Calculated properties

Q: What does PBEsol+D3(BJ) give for monoclinic ordered BCl0.5Br2.5 (Pm)?
A: The calculated minimum direct band gap is 3.973 eV.